Computed values

We ran one-shot HSE06 on r2SCAN+rVV10 orbitals and geometries on an unsupported (100) nanosheet of 8 cation layers taken from cubic rock-salt GaN (Fm-3m) ((2×2) surface cell of 36 Å², 2 H2O adsorbed per side) (remark: not checked against measurements; it may have no barrier to the lower form; only metastable) and found that its relative energy (bulk P63mc wurtzite plus free H2O at 0 K set to zero) is 784.7 meV per cation.